1. thermal ALD of Ru on Ru(0001) from Ru(PhEt)(chd), then N2H4, doses: 10 Pa for 2 s then 100 Pa for 10 s, with 5 s purges, PhEt: ethylbenzene, chd: 1,3-cyclohexadiene: a mean-field microkinetic model on rev-vdW-DF2 (worse than guessing on published processes) (remark: this model missed its lab check; the model has no sink for the precursor's carbon, so any that stays limits growth; self-limited growth) net Ru growth per cycle at 400 °C 2.0 atoms/nm²